DFT results

| Formula | Symmetry | Case | Method | Remark | Result |
|---|---|---|---|---|---|
| SiC | P63mc | P on C's site at the triple Shockley stacking fault (5,3) on (0001), 4H polytype, Zhdanov numbers counted towards the Si face, charge +1, relative to its cubic site in the bulk on the polar fault's lower-energy side | HSE06 on r2SCAN geometries (VASP) | not checked against measurements; uncertain by about 0.01 eV from the potential step across the fault | segregation energy in a cubic-stacked layer 0.9 Å from the fault centre towards the cation face 0.228 eV; site energy at 1.6 Å from the fault center toward the anion face (cubic stacking) 0.166 eV; site energy at 4.1 Å from the fault center toward the anion face (cubic stacking) 0.100 eV |
| Ge | Fd-3m, No. 227 | Zr_Ge at the ISF on the (111) plane, charge state 0, relative to its bulk site | r2SCAN (VASP) | not checked against measurements; a lower structure may be missing | relative energy of the site with local hexagonal stacking at a distance of 0.4 Å from the middle of the fault -0.437 eV; relative energy of the site with local hexagonal stacking at a distance of 2.9 Å from the middle of the fault -0.107 eV; site energy at 3.7 Å from the fault center (cubic stacking) -0.455 eV; site energy at 10.3 Å from the fault center (cubic stacking) -0.001 eV |
| GaAs | F-43m, No. 216 | Te_As at the (111) CTB, rotational twin, +1 charge state, energy zero at its bulk site on the lower-energy side of the polar interface | HSE06 on r2SCAN geometries (VASP) | not checked against measurements; uncertain by about 0.005 eV from the potential step across the fault | relative energy of the site with local hexagonal stacking 1.2 Å from the fault midplane on the cation-face side -0.030 eV; site energy at 2.1 Å from the fault center toward the anion face (cubic stacking) -0.012 eV |